bcc Mo asymmetric Σ27 35.4° (1 -4 1)/(-11 -4 5) grain boundary with interstitial O, stability rank 18 (of 87 sites, from the most stable down) by ML interatomic potential, 0.79 solute atoms per nm² of area | r2SCAN (remark: not checked against measurements; the solute changed the boundary's structure) | segregation energy relative to the most stable bulk Mo site (negative = bound): -2.17 eV